DFT results

With transition-state theory on rev-vdW-DF2//r²SCAN+rVV10, we obtain for the reaction [C8H17O3P]H* + MoCl5 → [C8H17O3P]MoCl4* + HCl at a full inhibitor layer of octylphosphonic acid (bound by OctPO3H2 → PC8H18O3* + ½ H2; 5.0 per nm²) on bare (100) face of TiN (10 Pa gas pressure, 1.78 nm² cell) (remark: not checked against measurements; a higher saddle may lie on the way; with estimated vibrations) a log10 of the reverse rate constant in s⁻¹ (400 °C) of 2.6 and a log10 of the reaction probability per collision (400 °C) of -13.9.
Calculations on the reaction [C6H6N]* + GaCl3 → Cl* + [C6H6N]GaCl2 at a full inhibitor layer of aniline (bound by aniline + OH* → C6H6N* + H2O; 4.2 per nm²) on amorphous HfO2 with 6.7 OH per nm² (1.19 nm² cell, gas at 10 Pa) with transition-state theory on rev-vdW-DF2//r²SCAN+rVV10 (remark: not checked against measurements; from a constrained structure, not a true saddle; in the adsorbed product the ligand only bridges to the surface; one patch of a glass that a learned potential made; the top may be a constrained point on the way into the layer; with estimated vibrations) yield a log10 of the reverse rate constant in s⁻¹ (250 °C) of 2.1.
Calculations on the reaction MoOF4 → MoF4* + O* at a full inhibitor layer of butanethiol (bound by BuSH → C4H9S* + ½ H2; 6.1 per nm²), less one molecule per cell, on bare W(110) (1.48 nm² cell, gas at 10 Pa) with transition-state theory on optB88-vdW//r²SCAN+rVV10 (remark: not checked against measurements; from a constrained structure, not a true saddle; the rate leaves out the wait in a deeper state, so may be far too fast; the reference layer relaxed to a lower form; the top may be a constrained point on the way into the layer; with estimated vibrations) yield a log10 of the reverse rate constant in s⁻¹ (400 °C) of -2.0 and a log10 of the reaction probability per collision (400 °C) of 0.0.
With transition-state theory on optB88-vdW//r²SCAN+rVV10, we obtain for the reaction TiBr4 → TiBr3* + Br* at a full inhibitor layer of butanethiol (bound by BuSH → C4H9S* + ½ H2; 6.1 per nm²) on clean (111) facet of Cu (10 Pa gas pressure, 1.48 nm² cell) (remark: not checked against measurements; a product has no bond to the surface, and might desorb; an inhibitor lifts off the surface, over an unknown barrier; from a constrained structure, not a true saddle; includes a rearrangement of the surface; the inhibitors move aside, over an unknown barrier; the top may be a constrained point on the way into the layer; with estimated vibrations) a log10 of the reverse rate constant in s⁻¹ (400 °C) of -7.2.
With transition-state theory on r²SCAN+rVV10, we obtain for the reaction Ir(MeCp)(chd) → Ir(chd)* + MeCp* (Ir(MeCp)(chd) = (1,3-cyclohexadiene)(methylcyclopentadienyl)iridium) on bare Ru(0001) (1.01 nm² cell, gas at 10 Pa) (remark: this method missed its lab check on sticking probabilities; a higher saddle may lie on the way; crowded by its periodic images) a log10 of the reverse rate constant in s⁻¹ (250 °C) of 4.4 and a log10 of the reaction probability per collision (250 °C) of 0.0.